Computed values

## InSbSe3, sheet
HSE06@PBE results
calculated smallest direct gap: 1.712 eV

## CdMgSSe in P3m1
PET-OMat-S (machine-learned potential) results
elastic constant C44: 15.13 GPa
Poisson's ratio (Hill average): 0.344
longitudinal speed of sound in a polycrystal: 4.240 km/s
transverse speed of sound in a polycrystal: 2.068 km/s
elastic Debye temperature: 232.3 K

## monoclinic Mn₃GeO₄ in Cm, no. 8
rev-vdW-DF2 results
lattice constant a: 4.307 Å
lattice constant b: 4.117 Å
lattice constant c: 10.60 Å
density: 5.401 g/cm³
mean distance to the nearest neighbour: 2.021 Å
β of the conventional cell: 99.60 °

## orthorhombic ScBN₂ in Amm2, no. 38
DFT-LDA results
density of states within about 0.2 eV of the Fermi level: 0.076 states/eV per atom